Calculated properties

[r2SCAN ΔSCF on r2SCAN+rVV10 geometries] bare amorphous InGaZnO4, C atom (bonded to 3 F and C; C-F 1.33 to 1.34 Å, C-C 1.55 Å) of intact adsorbed hexafluoroacetylacetone (enol), coverage 0.86 per nm² (remark: not checked against measurements; one small patch, and a learned potential made the glass; at best metastable, as a reacted form is lower; a bond of the surface opens): core-level C 1s binding-energy shift (relative to C bonded to 3 F and C in gaseous Hhfac, 1.34, 1.34, 1.34 and 1.52 Å from its heavy neighbours) = -1.39 eV, initial-state part of the C 1s shift (relative to C bonded to 3 F and C in gaseous Hhfac, 1.34, 1.34, 1.34 and 1.52 Å from its heavy neighbours) = -0.38 eV, final-state (screening) part of the C 1s shift (relative to C bonded to 3 F and C in gaseous Hhfac, 1.34, 1.34, 1.34 and 1.52 Å from its heavy neighbours) = -1.01 eV